First-principles data

Compound & Case & Functional & Remark & Result \\
\hline
Au at the Σ9 (114)[1-10] symmetric tilt grain boundary in bcc Mo & one solute atom per 0.84 nm² & PBEsol & only its sign in r2SCAN was checked against measurements & free-surface minus interface segregation energy per solute atom (Rice-Wang, negative = embrittling), with the most stable site on either fracture surface -1.16 eV \\
wurtzite GaN doped with 50% Sc on the cation sites & (0001)-oriented film at -2% biaxial strain, single Ga24Sc24N48 special quasirandom structure & PBEsol & the same calculation in r2SCAN+rVV10 missed its lab check & electronic dielectric constant in the basal plane 6.32; ε_∞,∥ 6.59 \\